Simulation summary

* an N dangling bond (backed by two Si) with added H near the interface of SiO2 on Si3N4, 6.0 Å into the amorphous Si3N4 from interface 2: r2SCAN (remark: one site in one model; shallow levels aren't counted; a lower structure may be missing) stable charge across the gap of amorphous Si3N4 0.00 e